compound	space group	system	functional	remark	result
diamond cubic silicon	Fd-3m, cubic	Ga-In pair (Ga_Si–In_Si), charge -1, spin 1/2, about C3v symmetry, nucleus: Si with 3 Si at 2.34 to 2.35 Å and 1 Ga at 2.37 Å, 2.37 Å from the atom with the most spin, mean of 3 alike	PBEsol on HSE06 geometries	rough, as it's sensitive to the k-mesh; the isotropic part lacks core polarization	isotropic ²⁹Si hyperfine coupling a -0.38 MHz; axial ²⁹Si hyperfine coupling b (A∥ = a + 2b) -2.50 MHz
adsorbed H atom on Si-precovered Mo(110), Si precoverage 10.7 × 10¹⁴ cm⁻²	-	1.12 nm² cell	optB88-vdW//rev-vdW-DF2	the same calculation in rev-vdW-DF2 missed its lab check on clean surfaces	formation energy (against H2(g)) -0.46 eV; change in adsorption energy from the clean surface (positive if weaker) 0.21 eV
gas-phase reaction PtCp2 → PtCp + Cp	-	-	a collision-limit estimate on PBE0-D3(BJ)	not checked against measurements	log10 of an upper bound on the high-pressure rate constant in s⁻¹ (200 °C) -14.9; log10 of an upper bound on the high-pressure rate constant in s⁻¹ (300 °C) -8.7; log10 of an upper bound on the high-pressure rate constant in s⁻¹ (400 °C) -4.3
AlN(0001) surface (3/4 ML NH2 + 1/4 ML NH3 atop Al) bearing N-MoF5* formed from N-H* and MoF6 with release of HF	-	reaction MoF5* + H2 → MoHF4* + HF, 1.00 nm² cell, gas at 10 Pa	transition-state theory on optB88-vdW//r2SCAN+rVV10	not checked against measurements; a lower path may exist; the adsorbed by-product has given its proton to another atom; the polar slab has an unscreened field; the precursor's own reaction is doubtful; the reference surface relaxed to a lower form	log10 of the net rate per site in s⁻¹, ignoring competing reactions (150 °C) -14.0; log10 of the net rate per site in s⁻¹, ignoring competing reactions (250 °C) -11.0; log10 of the net rate per site in s⁻¹, ignoring competing reactions (350 °C) -9.0; log10 of the net rate per site in s⁻¹, ignoring competing reactions (450 °C) -7.6
Si–N bond cleavage in the silicon nitride cluster model Si(NH2)2F-NHSiH3 by F⁻ with NH4⁺ in aqueous solution	-	3 further explicit waters, etchant at 1 mol/L, its parts already together, associative path	B3LYP-D4/C-PCM	this method missed its lab check; probably overstates the barrier, as another protonated group would leave first; ωB97M-V's Si-N barriers are far below those from measured etch rates	Gibbs energy rise at 25 °C (between the two points that set ωB97M-V's barrier) 35.3 kJ/mol
cubic tungsten (W)	Im-3m, cubic	substitutional Pb dopant	DFT-r2SCAN	-	relaxation volume (216-site supercell) 6.0 Å³; distance from the defect atom to the nearest W atom 2.83 Å; Bader charge of the Pb defect atom -0.25 e
a-SiO2 functionalized with OH at 4.1 groups/nm²	-	C atom (in C3H8HfN; bonded to 3 H and C) of the adsorbed product of the step O-H* + (O)2Hf(NEtMe)2* → (O)3Hf(NEtMe)* + HNEtMe (earlier: Hf(NEtMe)4 binds at O-H and loses NEtMe as HNEtMe, then the grafted group loses NEtMe as HNEtMe to another O-H), coverage 0.69 per nm²	r2SCAN ΔSCF on r2SCAN+rVV10 geometries	its lab check passed, but had no case like this; one small patch, and a learned potential made the glass; the surface is metastable, as it has a lower form; the product may have lower forms	core-level C 1s binding energy (from the vacuum level of the adsorbate-free surface, calibrated to one measured line) 290.44 eV
fourth transition state in the aqueous cleavage of the Al-O bond of Al(OH)2(H2O)-OSi(OH)3 (a cluster model of a silicate of Al) by two HF	-	3 further explicit waters, etchant at 1 mol/L, its parts already together, a path on which the metal first binds the new group; at this point: Al-O breaks	B3LYP-D4/C-PCM	-	Al-O distance (bond to the leaving group) 2.633 Å; magnitude of the imaginary frequency 45 cm-1
γ''-NbNi3	I4/mmm, tetragonal	r2SCAN structure	LAK + Boltzmann transport with a constant mean free path	not checked against measurements	transverse orbital magnetoresistance Δρ/ρ (averaged over three axes, with field times mean free path at 100 T nm) 0.18 %; transverse orbital magnetoresistance Δρ/ρ (averaged over three axes, with field times mean free path at 1000 T nm) 13 %; longitudinal orbital magnetoresistance Δρ/ρ (averaged over three axes, with field times mean free path at 100 T nm) 0.16 %; longitudinal orbital magnetoresistance Δρ/ρ (averaged over three axes, with field times mean free path at 1000 T nm) 11 %
the gas-phase reaction Ni(CH2CHCH2)Cp → Ni(CH2CHCH2) + Cp	-	-	r2SCAN-D4//PBE0-D3(BJ)	not checked against measurements	reaction enthalpy at 298 K 408.0 kJ/mol
amorphous phase of In-Ga-Zn-O with 3:2:1 cation stoichiometry	-	H atom (neighbours Ga at 1.76 Å (which has 2 O), In at 2.00 Å (5 O), In at 2.35 Å (5 O); nearest O at 2.55 and 2.72 Å) at an O vacancy holding one H (charge 0; as H on metal; the missing O was bonded to 2 In and 1 Ga; nearest metals Ga at 1.9 Å, In at 2.0 Å, In at 2.3 Å, Ga at 3.3 Å and Zn at 3.4 Å)	DFT-r2SCAN	a learned potential made the glass; it may ionize in a larger cell; this form is never the stable one in HSE06	net s spin on the atom (in its PAW sphere) 0.021 electrons
gas-phase dissociative electron attachment e⁻ + GeH2Ph → GeH2 + Ph⁻	-	-	ωB97M-V//ωB97X-D3(BJ)	not checked against measurements	thermochemical threshold energy at 0 K 1.46 eV